First-principles data

AlN (wurtzite), Ca content 8.33% and Si content 8.33% of cation sites, stress-free, one quasi-random Al40Ca4Si4N48 cell, lowest unconstrained path found for polarization reversal in 48 formula units by HSE06 on r²SCAN+rVV10 geometries -> theoretical band-gap energy (at the transition state) 4.19 eV
polar orthorhombic (Pca21) ZrO2 with Al on 6.25% of the cation sites and compensating vacancies on 1.56% of the O sites, (001) film at -1% biaxial strain, one quasi-random Zr30Al2O63 cell, uniform polarization reversal with oxygen crossing the cation planes, through Pbcm by HSE06 on r²SCAN+rVV10 geometries -> theoretical band-gap energy (at the transition state) 4.88 eV
rock salt AlN with Lu on 16.7% of the cation sites, stress-free, one quasi-random Al40Lu8N48 cell by HSE06 on r²SCAN+rVV10 geometries (remark: this method missed its lab check) -> theoretical band-gap energy (counting any defect levels) 3.30 eV
Ge-doped antipolar orthorhombic Pbca Hf0.5Zr0.5O2 with 6.25% of the cation sites occupied by Ge, clamped to the polar phase's (001) plane at +3% biaxial strain, in its own lowest orientation, one quasi-random Hf15Zr15Ge2O64 cell by HSE06 on r²SCAN+rVV10 geometries (remark: not checked against measurements) -> theoretical band-gap energy (counting any defect levels) 4.86 eV
ZrO2:Ba (Pca2₁, 3.12% cation-site substitution, 1.56% of O sites vacant for charge balance), (111) film at +1% biaxial strain, one quasi-random Zr31BaO63 cell by HSE06 on r²SCAN+rVV10 geometries (remark: not checked against measurements) -> theoretical band-gap energy (counting any defect levels) 5.29 eV
monoclinic (P21/c) ZrO2 with Sc on 6.25% of the cation sites and compensating vacancies on 1.56% of the O sites, clamped to the polar phase's (111) plane at +3% biaxial strain, in its own lowest orientation, one quasi-random Zr30Sc2O63 cell by DFT-r2SCAN (remark: not checked against measurements) -> theoretical band-gap energy (counting any defect levels) 3.95 eV
vacancy-compensated Ca-doped ZrO2 (monoclinic, P21/c) with 3.12% Ca on cation sites and 1.56% vacancies on O sites, clamped to the polar phase's (001) plane at +1% biaxial strain, in its own lowest orientation, one quasi-random Zr31CaO63 cell by DFT-PBEsol (remark: not checked against measurements) -> theoretical band-gap energy (counting any defect levels) 3.64 eV
(Mg, Ti) co-doped layered hexagonal GaN with 16.7% Mg and 16.7% Ti on the cation sites, layers held flat, stress-free, one quasi-random Ga32Mg8Ti8N48 cell by HSE06 on r²SCAN+rVV10 geometries (remark: this method missed its lab check) -> theoretical band-gap energy (counting any defect levels) 2.08 eV
a parallel bilayer of GaS on H-MoTe2 in AbA CaaC stacking, sites lettered from the bottom, anions in capitals, strained to a common lattice by HSE06 on r²SCAN+rVV10 geometries (remark: not checked against measurements) -> theoretical band-gap energy 1.45 eV
antipolar orthorhombic (Pbca) ZrO2 with N on 6.25% of the anion sites and compensating vacancies on 3.12% of the O sites, stress-free, Zr32O58N4 cell by HSE06 on r²SCAN+rVV10 geometries (remark: not checked against measurements) -> theoretical band-gap energy (counting any defect levels) 4.51 eV
Hf0.5Zr0.5O2:Dy (Pca2₁, 6.25% cation-site substitution, 1.56% of O sites vacant for charge balance), stress-free, one quasi-random Hf15Zr15Dy2O63 cell, lowest unconstrained path found for polarization reversal in 32 formula units by HSE06 on r²SCAN+rVV10 geometries (remark: 4f levels left out) -> theoretical band-gap energy (at the transition state) 5.31 eV
polar orthorhombic (Pca21) HfO2, clamped to the polar phase's (111) plane at -2% biaxial strain, in its own lowest orientation by DFT-PBEsol (remark: not checked against measurements) -> theoretical band-gap energy 4.38 eV